Computed values

[r²SCAN] monoclinic LuPmO₃ (space group Cm, #8): theoretical density = 8.61 g/cm^3, signed distance to the hull of all other phases (positive above) = 21 meV atom⁻¹